Relaxed structures from a DFT study of interstitial Li at the Ga core of the perfect 60° dislocation in GaAs (F-43m)

They can include metastable forms and reference structures, such as a clean host or a free molecule. Learned potentials proposed many of the starting structures, and made any amorphous part.

The defect in the dipole's cell (As288Ga288Li, charge -3), relaxed in r2SCAN:
577
Lattice="18.9511 -19.7375 -0.8986 22.6495 19.7375 0.508 0 0 16.0337" pbc="T T T"
As 24.773 -0.435 -0.226
As 23.001 -3.713 0.005
Ga 18.33 -2.879 -0.002
Ga 25.305 -2.865 0.011
Ga 23.173 -6.172 0.135
As 16.095 -3.754 0.086
As 20.648 -16.858 0.202
Ga 23.025 -16.025 0.202
As 23.19 -13.558 0.23
Ga 25.554 -12.762 0.25
As 25.606 -10.272 0.224
Ga 20.921 -9.454 0.216
As 20.866 -6.995 0.158
As 27.961 -6.91 0.201
Ga 16.263 -6.194 0.221
As 30.348 -3.406 0.171
Ga 16.116 -16.042 0.258
As 16.272 -13.587 0.321
Ga 18.573 -12.743 0.259
As 18.617 -10.288 0.261
Ga 27.954 -9.427 0.269
Ga 30.301 -5.952 0.277
Ga 14.063 -9.482 0.384
As 14.008 -7.06 0.388
Ga 11.642 -3.019 0.415
As 11.135 -0.646 0.388
As 11.781 -10.288 0.512
Ga 32.925 -2.713 0.469
Ga 9.471 -6.37 0.623
As 33.614 -0.329 0.618
Ga 35.965 0.417 0.644
As 7.159 -7.048 0.731
As 9.468 -3.988 0.746
As 40.445 -0.435 0.654
As 36.468 2.853 0.828
Ga 5.168 -2.854 0.881
Ga 1.205 0.444 1.044
Ga 32.109 3.962 1.018
Ga 34.433 7.042 0.959
As 5.709 -0.44 1.071
Ga 8.131 0.335 1.071
As 8.82 2.743 1.135
As 32.126 6.358 1.061
Ga 29.809 10.281 1.174
Ga 30.24 0.911 1.256
As 29.827 3.286 1.292
Ga 11.358 3.452 1.284
As 11.316 6.004 1.255
Ga 13.65 6.929 1.343
Ga 27.542 7.108 1.289
As 13.659 9.45 1.281
As 27.508 9.524 1.287
Ga 25.455 3.731 1.424
As 18.406 6.148 1.423
As 25.307 6.185 1.375
Ga 20.712 6.98 1.422
As 20.669 9.442 1.388
Ga 16.004 10.271 1.357
Ga 22.972 10.281 1.366
As 23.026 12.739 1.386
As 16.069 12.755 1.353
Ga 18.425 13.559 1.398
Ga 25.327 13.596 1.351
As 25.502 16.046 1.423
As 16.255 2.835 1.483
As 23.211 2.862 1.531
Ga 18.557 3.683 1.513
As 18.635 16.021 1.458
Ga 21.002 16.867 1.468
As 14.444 -0.542 1.555
Ga 16.673 0.388 1.679
As 21.35 -0.441 1.761
As 28.239 -0.309 1.798
Ga 23.607 0.418 1.751
As 19.51 -3.718 2.023
As 26.6 -3.641 2.048
Ga 21.786 -2.881 1.982
Ga 14.928 -2.927 2.074
Ga 28.931 -2.695 2.09
As 17.2 -16.885 2.248
Ga 19.532 -16.024 2.214
Ga 22.036 -12.734 2.234
As 22.089 -10.268 2.222
Ga 24.42 -9.448 2.218
As 17.413 -7.017 2.225
As 24.385 -6.974 2.154
Ga 19.691 -6.172 2.155
Ga 26.712 -6.117 2.177
As 19.706 -13.565 2.255
Ga 15.163 -12.743 2.338
As 29.119 -10.312 2.291
Ga 17.474 -9.465 2.271
As 31.475 -6.875 2.305
As 15.19 -10.304 2.371
Ga 12.866 -6.267 2.411
Ga 33.854 -6.112 2.447
As 12.746 -3.854 2.398
Ga 10.633 -9.523 2.541
As 34.02 -3.636 2.493
Ga 32.348 0.69 2.519
As 10.61 -7.124 2.6
Ga 36.448 -2.861 2.564
As 36.993 -0.436 2.66
Ga 39.36 0.416 2.668
Ga 6.073 -6.205 2.762
Ga 8.461 -3.092 2.794
Ga 35.414 3.758 2.841
As 6.159 -3.774 2.859
As 35.524 6.191 2.935
As 2.278 -0.413 3.042
As 33.136 3.014 2.96
As 9.049 -0.727 3.097
Ga 4.652 0.438 3.075
As 5.205 2.864 3.101
Ga 7.651 3.621 3.137
Ga 30.983 7.11 3.096
As 7.76 6.113 3.159
Ga 10.14 6.897 3.238
As 30.961 9.516 3.154
As 12.677 2.707 3.323
Ga 28.721 3.977 3.294
As 28.684 6.376 3.295
Ga 12.486 10.335 3.262
Ga 26.385 10.323 3.308
As 26.421 12.755 3.343
Ga 13.149 0.241 3.442
Ga 14.991 3.638 3.447
As 14.88 6.122 3.37
As 21.881 6.159 3.434
Ga 17.207 6.964 3.414
Ga 24.16 7.005 3.382
As 17.182 9.44 3.37
As 24.11 9.457 3.364
Ga 19.509 10.262 3.393
As 19.574 12.727 3.4
Ga 21.9 13.565 3.401
Ga 24.434 16.893 3.445
As 19.767 2.856 3.542
As 26.576 2.937 3.462
Ga 22.042 3.702 3.518
As 22.103 16.023 3.461
As 17.891 -0.446 3.731
Ga 20.151 0.409 3.726
Ga 27.042 0.521 3.729
As 24.815 -0.414 3.796
As 23.008 -3.703 4.012
Ga 18.329 -2.88 4.007
Ga 25.314 -2.853 4.009
Ga 23.177 -6.165 4.142
As 16.093 -3.756 4.096
As 20.644 -16.858 4.209
Ga 23.022 -16.025 4.209
As 23.187 -13.558 4.238
As 25.604 -10.273 4.232
Ga 20.922 -9.452 4.224
As 20.869 -6.991 4.166
As 27.955 -6.912 4.203
Ga 16.261 -6.196 4.23
As 30.324 -3.416 4.161
Ga 16.103 -16.042 4.259
As 16.267 -13.586 4.326
Ga 25.552 -12.763 4.257
Ga 18.57 -12.743 4.266
As 18.617 -10.287 4.269
Ga 27.951 -9.428 4.275
Ga 30.294 -5.961 4.275
Ga 14.061 -9.487 4.391
As 14.006 -7.064 4.396
Ga 11.643 -3.02 4.425
As 11.138 -0.647 4.397
As 11.779 -10.298 4.519
Ga 32.855 -2.705 4.476
Ga 9.472 -6.37 4.633
As 33.404 -0.267 4.565
Ga 35.841 0.442 4.629
As 7.16 -7.05 4.742
As 40.44 -0.438 4.659
As 9.469 -3.988 4.756
As 36.443 2.861 4.823
Ga 5.171 -2.855 4.89
Ga 32.134 3.945 4.993
Ga 34.433 7.031 4.962
As 5.714 -0.441 5.078
Ga 8.134 0.334 5.078
Ga 1.202 0.444 5.05
As 8.822 2.743 5.144
As 32.123 6.342 5.07
As 29.885 3.145 5.233
Ga 29.812 10.279 5.185
Ga 11.36 3.452 5.29
As 11.316 6.005 5.263
Ga 13.65 6.93 5.349
Ga 27.544 7.112 5.312
As 13.656 9.451 5.286
As 27.51 9.526 5.306
As 18.407 6.147 5.433
As 25.305 6.198 5.392
Ga 20.712 6.979 5.434
As 20.67 9.44 5.398
Ga 16.001 10.274 5.362
Ga 22.973 10.279 5.377
As 23.028 12.736 5.396
As 16.064 12.76 5.355
Ga 18.422 13.56 5.405
Ga 25.329 13.593 5.365
As 25.506 16.043 5.433
As 16.257 2.834 5.493
As 23.203 2.864 5.545
Ga 18.56 3.681 5.523
Ga 25.436 3.751 5.455
As 18.625 16.021 5.459
Ga 20.994 16.864 5.473
As 14.444 -0.543 5.566
Ga 16.674 0.387 5.691
As 21.354 -0.44 5.769
As 28.254 -0.35 5.78
Ga 23.61 0.422 5.755
As 19.512 -3.717 6.031
Ga 21.788 -2.879 5.989
Ga 30.249 0.903 6.045
As 26.597 -3.649 6.053
Ga 14.928 -2.928 6.084
Ga 28.943 -2.755 6.11
Ga 19.526 -16.024 6.219
Ga 22.034 -12.734 6.242
As 22.088 -10.269 6.23
Ga 24.419 -9.45 6.226
As 17.415 -7.016 6.234
As 24.385 -6.975 6.161
Ga 19.693 -6.171 6.163
Ga 26.713 -6.126 6.183
As 17.189 -16.883 6.251
As 19.703 -13.565 6.262
Ga 15.17 -12.737 6.347
As 29.118 -10.312 6.298
Ga 17.475 -9.462 6.279
As 31.473 -6.876 6.307
As 15.192 -10.301 6.379
Ga 12.865 -6.27 6.42
Ga 33.85 -6.107 6.447
As 12.747 -3.858 6.407
Ga 10.634 -9.53 6.549
As 34.013 -3.624 6.479
As 10.61 -7.13 6.608
Ga 36.443 -2.857 6.564
As 36.947 -0.423 6.625
Ga 39.336 0.419 6.654
Ga 32.563 0.71 6.693
Ga 6.073 -6.208 6.772
Ga 8.46 -3.094 6.803
As 6.159 -3.777 6.868
Ga 35.448 3.775 6.853
As 35.53 6.202 6.947
As 2.284 -0.412 7.042
As 33.16 3.068 6.979
As 9.047 -0.728 7.106
Ga 4.656 0.44 7.079
As 5.205 2.866 7.107
Ga 7.651 3.622 7.145
Ga 30.993 7.1 7.106
As 7.76 6.113 7.167
Ga 10.139 6.897 7.246
As 30.961 9.506 7.164
As 12.674 2.706 7.331
Ga 28.769 3.907 7.264
As 28.709 6.318 7.286
Ga 12.486 10.334 7.269
Ga 26.389 10.314 7.328
Ga 13.145 0.239 7.449
As 14.876 6.123 7.377
As 21.881 6.158 7.446
Ga 17.205 6.962 7.42
Ga 24.16 7.007 7.401
As 17.18 9.437 7.373
As 24.11 9.458 7.378
Ga 19.507 10.262 7.399
As 19.573 12.726 7.404
As 26.422 12.749 7.357
Ga 21.9 13.564 7.407
Ga 24.434 16.896 7.448
As 26.596 2.924 7.461
Ga 14.988 3.638 7.454
Ga 22.044 3.7 7.537
As 22.104 16.022 7.463
As 19.769 2.855 7.555
As 17.898 -0.446 7.741
Ga 20.16 0.409 7.738
Ga 27.044 0.508 7.742
As 24.82 -0.427 7.797
As 23.009 -3.706 8.02
Ga 18.331 -2.88 8.016
Ga 25.317 -2.866 8.019
As 16.095 -3.756 8.104
As 20.644 -16.856 8.212
Ga 23.022 -16.024 8.215
As 23.187 -13.558 8.244
As 25.603 -10.274 8.239
Ga 20.923 -9.451 8.233
As 20.87 -6.991 8.175
As 27.955 -6.917 8.211
Ga 16.262 -6.196 8.239
Ga 23.179 -6.168 8.151
As 30.332 -3.435 8.178
Ga 16.116 -16.036 8.273
As 16.27 -13.582 8.337
Ga 25.552 -12.764 8.265
Ga 18.573 -12.741 8.276
As 18.618 -10.285 8.278
Ga 27.95 -9.433 8.284
Ga 30.296 -5.979 8.284
Ga 14.062 -9.487 8.401
As 14.007 -7.064 8.406
Ga 11.641 -3.023 8.432
As 11.136 -0.65 8.405
As 11.779 -10.298 8.531
Ga 32.866 -2.749 8.487
Ga 9.47 -6.376 8.641
As 40.444 -0.435 8.639
As 33.527 -0.327 8.654
Ga 35.933 0.446 8.661
As 7.159 -7.059 8.75
As 9.468 -3.992 8.764
As 36.457 2.871 8.843
Ga 5.168 -2.853 8.896
Ga 1.206 0.446 9.045
Ga 32.142 3.95 9.031
Ga 34.436 7.031 8.978
As 5.712 -0.44 9.086
Ga 8.132 0.335 9.086
As 32.125 6.345 9.091
As 8.82 2.744 9.152
Ga 29.811 10.268 9.194
As 29.9 3.129 9.272
Ga 11.357 3.453 9.3
As 11.315 6.005 9.272
Ga 27.57 7.053 9.32
As 13.655 9.451 9.295
As 27.521 9.482 9.31
As 16.068 12.753 9.349
As 18.403 6.147 9.44
As 25.313 6.183 9.4
Ga 13.648 6.93 9.358
Ga 20.708 6.98 9.441
As 20.666 9.441 9.405
Ga 16.001 10.269 9.365
Ga 22.968 10.281 9.386
As 23.026 12.738 9.404
Ga 18.424 13.559 9.408
Ga 25.324 13.602 9.369
As 25.502 16.05 9.439
As 16.253 2.834 9.501
Ga 18.555 3.682 9.531
Ga 25.466 3.736 9.476
As 18.633 16.023 9.452
Ga 21.001 16.867 9.474
As 14.441 -0.544 9.572
As 23.224 2.859 9.554
Ga 16.67 0.387 9.696
As 21.372 -0.438 9.779
As 28.28 -0.351 9.795
Ga 23.636 0.418 9.774
As 19.515 -3.716 10.04
Ga 21.793 -2.88 10
As 26.596 -3.651 10.065
Ga 14.926 -2.929 10.091
Ga 28.94 -2.762 10.118
Ga 30.297 0.887 10.052
Ga 19.538 -16.02 10.228
As 22.09 -10.267 10.238
Ga 24.422 -9.45 10.235
As 17.415 -7.016 10.242
As 24.388 -6.975 10.17
Ga 19.694 -6.17 10.172
Ga 26.716 -6.128 10.192
As 17.207 -16.878 10.26
As 19.709 -13.561 10.271
Ga 22.038 -12.732 10.251
As 29.117 -10.315 10.307
Ga 17.476 -9.462 10.289
As 31.479 -6.883 10.316
Ga 15.171 -12.738 10.359
As 15.192 -10.301 10.39
Ga 12.864 -6.272 10.429
As 12.745 -3.859 10.416
Ga 33.865 -6.142 10.45
As 34.056 -3.671 10.462
Ga 10.631 -9.533 10.561
As 10.608 -7.133 10.618
Ga 36.478 -2.868 10.57
As 37.039 -0.44 10.628
Ga 39.397 0.422 10.657
Ga 32.657 0.719 10.704
Ga 6.071 -6.206 10.776
Ga 8.459 -3.093 10.81
As 6.157 -3.775 10.875
Ga 35.449 3.775 10.875
As 2.277 -0.409 11.047
As 33.155 3.08 11.023
As 35.529 6.201 10.963
As 9.047 -0.727 11.114
Ga 4.651 0.44 11.086
As 5.203 2.865 11.114
Ga 30.988 7.092 11.131
Ga 7.649 3.621 11.153
As 7.759 6.112 11.175
As 30.96 9.5 11.176
As 12.672 2.707 11.34
As 28.722 6.269 11.309
Ga 10.138 6.895 11.256
Ga 12.485 10.327 11.282
Ga 26.385 10.319 11.312
Ga 28.812 3.84 11.383
As 14.876 6.123 11.386
As 21.88 6.157 11.449
Ga 17.204 6.964 11.429
Ga 24.16 7 11.406
As 17.179 9.44 11.382
As 24.109 9.454 11.381
Ga 19.505 10.263 11.407
As 19.572 12.728 11.411
As 26.419 12.753 11.353
Ga 21.898 13.568 11.415
Ga 13.146 0.24 11.458
As 26.612 2.902 11.487
Ga 14.987 3.638 11.463
Ga 22.047 3.699 11.539
As 22.103 16.026 11.469
Ga 24.433 16.899 11.457
As 19.769 2.856 11.557
As 17.892 -0.447 11.743
Ga 20.153 0.408 11.737
As 24.851 -0.427 11.818
Ga 27.096 0.487 11.8
As 23.012 -3.706 12.03
Ga 18.329 -2.881 12.023
Ga 25.321 -2.867 12.036
As 16.093 -3.757 12.112
As 20.648 -16.856 12.224
Ga 23.025 -16.024 12.225
As 25.606 -10.273 12.249
Ga 20.925 -9.451 12.242
As 20.871 -6.991 12.183
As 27.959 -6.911 12.224
Ga 16.259 -6.198 12.247
Ga 23.18 -6.168 12.16
As 30.348 -3.413 12.191
Ga 16.131 -16.031 12.283
As 16.277 -13.578 12.346
As 23.189 -13.558 12.254
Ga 25.554 -12.763 12.274
Ga 18.579 -12.739 12.285
As 18.62 -10.284 12.287
Ga 27.954 -9.431 12.294
Ga 30.312 -5.993 12.302
Ga 14.056 -9.493 12.41
As 14.005 -7.068 12.414
Ga 11.641 -3.021 12.44
As 11.135 -0.647 12.414
As 11.774 -10.308 12.541
Ga 32.988 -2.805 12.484
Ga 9.47 -6.371 12.648
Li 30.932 -0.586 12.604
As 33.687 -0.393 12.598
As 40.459 -0.436 12.661
Ga 36.054 0.453 12.654
As 7.158 -7.05 12.755
As 9.468 -3.989 12.771
Ga 5.167 -2.853 12.904
As 36.473 2.884 12.858
Ga 34.421 7.017 12.995
As 5.707 -0.439 13.094
Ga 8.129 0.334 13.095
Ga 1.214 0.446 13.061
Ga 32.076 3.91 13.092
As 32.113 6.315 13.108
As 8.818 2.743 13.16
Ga 29.808 10.279 13.199
Ga 11.356 3.452 13.309
As 11.314 6.004 13.281
Ga 27.548 7.098 13.293
As 13.657 9.449 13.306
As 27.509 9.515 13.297
As 29.893 2.971 13.39
As 18.404 6.149 13.448
As 25.312 6.177 13.402
Ga 13.648 6.929 13.368
Ga 20.71 6.98 13.448
As 20.668 9.442 13.413
Ga 16.003 10.266 13.379
Ga 22.971 10.282 13.39
As 16.071 12.749 13.368
As 23.025 12.74 13.411
Ga 18.427 13.554 13.419
Ga 25.325 13.597 13.374
As 25.5 16.048 13.447
As 16.255 2.835 13.508
Ga 18.558 3.683 13.537
Ga 25.466 3.722 13.493
As 18.641 16.017 13.47
Ga 21.008 16.867 13.486
As 14.444 -0.541 13.581
As 23.216 2.86 13.557
Ga 16.674 0.388 13.704
As 21.352 -0.443 13.775
As 28.338 -0.355 13.849
Ga 23.609 0.416 13.764
As 19.511 -3.718 14.048
Ga 21.788 -2.883 14.006
As 26.588 -3.664 14.082
Ga 14.928 -2.927 14.099
Ga 19.539 -16.023 14.239
As 22.089 -10.27 14.248
Ga 24.42 -9.453 14.244
As 24.383 -6.981 14.18
Ga 19.692 -6.172 14.18
Ga 26.711 -6.134 14.208
Ga 28.924 -2.766 14.15
As 17.209 -16.881 14.274
As 19.709 -13.564 14.281
Ga 22.038 -12.734 14.26
As 29.119 -10.312 14.317
Ga 17.475 -9.464 14.297
As 17.414 -7.017 14.25
As 31.482 -6.877 14.34
Ga 15.169 -12.741 14.367
As 15.192 -10.304 14.398
Ga 12.866 -6.267 14.436
As 12.747 -3.855 14.423
Ga 33.868 -6.134 14.47
As 34.063 -3.663 14.523
Ga 10.633 -9.523 14.566
As 10.61 -7.124 14.624
Ga 36.483 -2.868 14.585
Ga 32.665 0.596 14.607
As 37.04 -0.443 14.668
Ga 39.395 0.418 14.677
Ga 6.071 -6.205 14.785
Ga 8.459 -3.092 14.819
Ga 30.275 0.838 14.778
As 6.157 -3.774 14.883
Ga 35.43 3.763 14.895
As 33.161 3.005 15.019
As 35.531 6.193 14.971
As 9.046 -0.727 15.122
As 2.277 -0.41 15.065
Ga 4.651 0.44 15.099
As 5.204 2.865 15.125
Ga 30.974 7.115 15.126
Ga 7.65 3.621 15.163
As 7.76 6.113 15.184
As 30.96 9.519 15.179
As 12.674 2.707 15.348
Ga 28.766 3.982 15.292
As 28.678 6.378 15.292
Ga 10.139 6.897 15.265
Ga 12.487 10.331 15.292
Ga 26.386 10.316 15.323
As 14.878 6.122 15.395
Ga 17.206 6.964 15.439
Ga 24.163 7.004 15.406
As 17.181 9.439 15.394
As 24.109 9.457 15.387
Ga 19.508 10.263 15.417
As 19.573 12.728 15.424
As 26.42 12.752 15.362
Ga 21.899 13.568 15.425
Ga 13.146 0.241 15.466
As 26.624 2.89 15.485
Ga 14.988 3.638 15.471
Ga 22.043 3.698 15.545
As 21.883 6.157 15.457
As 22.102 16.025 15.485
Ga 24.432 16.897 15.468
As 19.767 2.856 15.565
Ga 20.158 0.409 15.747
As 17.896 -0.445 15.753
Ga 27.017 0.431 15.778
